Simulation summary

Crystal	Case	Theory	Remark	log10 of the net turnover frequency in s⁻¹ at 250 °C, neglecting competing reactions	log10 of the net turnover frequency in s⁻¹ at 400 °C, neglecting competing reactions	log10 of the net turnover frequency in s⁻¹ at 550 °C, neglecting competing reactions
amorphous SiO2 with 4.1 OH/nm²	reaction O-H* + MoOCl4 → O-MoOCl3* + HCl at a full inhibitor layer of bis(dimethylamino)dimethylsilane (bound by SiMe2(NMe2)2 + H* → SiC4H12N* + C2H7N; 2.1 per nm²), lateral cell area 1.45 nm², under 10 Pa of gas	transition-state theory on optB88-vdW//r2SCAN+rVV10	not checked against measurements; one patch of a glass that a learned potential made; the adsorbed precursor is ionized, so this holds only at about one per cell; the slab has a lower form; with estimated vibrations	-3.8	-3.2	-2.7